Calculated properties

Within LAK on r2SCAN geometries, an O atom (bonded to 3 In; 3.11 Å from the defect) at an O vacancy (charge 0; the missing O was bonded to 2 In and 2 Ga; nearest metals Ga at 1.7 Å, In at 1.8 Å, In at 2.4 Å, Ga at 2.5 Å and In at 3.3 Å) in low-density amorphous InGaZnO4 (5.53 g/cm³) (remark: such values missed their lab check; a learned potential made the glass) is found to have a NQCC C_Q for ¹⁷O of 3.99 MHz.